First-principles data

crystal  space group  method  remark  energy of mixing from Mg2YSi2 and Zn2YSi2 in the P4/mmm structure [meV/atom]
MgSi₄Y₂Zn₃  Fmmm, orthorhombic  PET-MAD-S 1.6 (machine-learned potential)  doubtful: the cell and its end members may not have kept one structure  -2.022
Mg₃Si₄Y₂Zn  Fmmm, orthorhombic  DFT (LDA)  doubtful: the cell and its end members may not have kept one structure  2.854